Calculations on cadmium hopping between interstitial positions in AlTiN₂ (I4₁/amd) (chemically ordered alloy) with r²SCAN yield a Bader atomic charge of cadmium in the transition-state configuration of 1.09 e, a m_Cd at the TS of 0 μ_B, a relaxation volume at the saddle point of 32.1 Å3 and a nearest cadmium-nitrogen distance at the transition state of 2.18 Å. Calculations on Cd migration by the interstitial mechanism in Ni3Si (Pm-3m) with r²SCAN yield a Bader atomic charge of cadmium in the transition-state configuration of -0.10 e, a m_Cd at the TS of 0 μ_B, a relaxation volume at the saddle point of 31.4 Å3, a nearest cadmium-nickel distance at the transition state of 2.25 Å and a nearest cadmium-silicon distance at the transition state of 2.36 Å. With r²SCAN, we obtain for the Cd_Rh defect in Rh (Fm-3m) a Bader charge on Cd of 0.45 e, a local magnetic moment on Cd of 0 μ_B and a shortest cadmium-rhodium distance of 2.74 Å.